Simulation summary

the gas-phase reaction RhCp(CO)(PF3) → RhCp(CO) + PF3 was studied in PBE0-D3(BJ), where its r(Rh-P), leaving ligand, reactant geometry equals 2.127 angstrom, its total Wiberg-Mayer bond order to the leaving ligand equals 0.89, its relaxed force constant of the cleaved bond, before cleavage equals 282 N/m, its Bader charge of the leaving ligand in the reactant equals 0.07 e and its electronic dissociation energy to frozen fragments equals 254 kJ/mol.